At the harmonic transition-state theory on rev-vdW-DF2 level, the reaction Ru(tmm)(CO)3* → Ru(CH2C(CH)CH2)(CO)3* + H* on Ru(0001) precovered with 7.5 H per nm² (1.59 nm² cell, tmm: trimethylenemethane) (remark: this method missed its lab check on clean surfaces' barriers; an adsorbed state may be short-lived; may be too fast, as any rise to the separated fragments isn't counted) shows a log10 of the forward rate constant in s⁻¹ at 200 °C of 11.4, a log10 of the forward rate constant in s⁻¹ at 300 °C of 11.7 and a log10 of the forward rate constant in s⁻¹ at 400 °C of 12.0.